First-principles data

According to r²SCAN, a bismuth dopant on a germanium site (Bi_{Ge}) in ordered Ge0.5Si0.5O2 (Cmmm, orthorhombic) (1/4 substitution) (remark: doubtful) has a net spin moment of the cell of 0.497 μB and a largest spin moment on one atom of 0.107 μB.